Calculated properties

crystal & symmetry & case & method & remark & result \\
\hline
isolated Ca atom on defective free-standing ML 1T-PtS$_{2}$ (one V_S, upper S sublayer) & - & - & rev-vdW-DF2 on r2SCAN+rVV10 geometries & the same calculation in r2SCAN+rVV10 missed its lab check & E$_{b}$ at the lowest-energy site, relative to the free atom (positive = bound) 3.95 eV; energy at the penetration transition state, referenced to the free atom -1.58 eV; energy at the most stable site relative to an adatom on the pristine sheet -1.30 eV; transition-state energy for passing through the sheet, relative to an adatom on the pristine sheet 1.06 eV \\
Ru & P6_3/mmc & Si-F complex (substitutional Si and off-center substitutional F on two Ru sites), 96-atom host supercell & PBEsol on rescaled r2SCAN geometries & the same calculation in r2SCAN missed its lab check on indium's pairs in Cu and Ag; may include binding to the vacancy beside F; the interaction reaches far, so further shells and periodic images may matter & E$_{b}$ of the most stable configuration found (E$_{b}$ > 0 for attraction) 0.454 eV \\
NiSi & Pnma & As-O pair (As on Si's site and O off-centre on a vacant Ni site), MnP type structure, 96-site supercell, 4.28 Å apart, on lattice sites 3.93 Å apart, sharing no host neighbours, O beside 3 Si & RPBE on rescaled r2SCAN geometries & not checked against measurements; may include binding to the vacancy beside O & binding energy (positive for attraction) 0.011 eV \\
Cu & Fm-3m & Co-Mn pair (Co on Cu's site and Mn on Cu's site), 108-site supercell, 4.38 Å apart, on lattice sites 4.37 Å apart, sharing 2 host neighbours, parallel moments & RPBE on rescaled r2SCAN geometries & the same calculation in r2SCAN missed its lab check on indium's pairs in Cu and Ag & binding energy (positive for attraction) 0.043 eV \\
individual Cs atom on a free-standing 1H-WS$_{2}$ membrane with a defect cut from its upper face by removing one W and three S atoms bonded to it & - & - & HSE06+rVV10 on r2SCAN+rVV10 geometries & the same calculation in r2SCAN+rVV10 missed its lab check & E$_{b}$ at the lowest-energy site, relative to the free atom (positive = bound) 3.12 eV; energy at the penetration transition state, referenced to the free atom 1.98 eV; energy at the most stable site relative to an adatom on the pristine sheet -1.48 eV; transition-state energy for passing through the sheet, relative to an adatom on the pristine sheet 3.62 eV \\
cubic RuAl & #221 & pair of substitutional copper (replacing ruthenium) and interstitial nitrogen atoms, CsCl prototype, 108-site supercell, pair distance 4.69 Å, 1 common host neighbour, N coordinated by 2 Al and 4 Ru & RPBE on rescaled r2SCAN geometries & not checked against measurements & binding energy (positive for attraction) -0.062 eV \\
single Se atom on a pristine freestanding 1H-MoS$_{2}$ monolayer & - & - & r2SCAN+rVV10 & barely checked against measurements & binding energy E$_{b}$ at the lowest-energy site (with respect to the isolated atom, positive for binding) 1.51 eV \\
one Ca atom on free-standing monolayer 1H-WSe2 with two neighbouring Se vacancies in the upper face & - & - & rev-vdW-DF2 on r2SCAN+rVV10 geometries & the same calculation in r2SCAN+rVV10 missed its lab check & E$_{b}$ at the lowest-energy site, relative to the free atom (positive = bound) 2.94 eV; energy at the penetration transition state, referenced to the free atom 2.05 eV; energy at the most stable site relative to an adatom on the pristine sheet -2.29 eV; transition-state energy for passing through the sheet, relative to an adatom on the pristine sheet 2.69 eV \\